Within DFT-PBEsol, CaYS2 in P4/mmm is found to have an energy of formation of -2.16 eV per atom.
Ti4Mn2Rh4Au2AlGa3 in Fmm2, #42 was studied in DFT-PBEsol, where its energy of formation equals -0.63 eV per atom.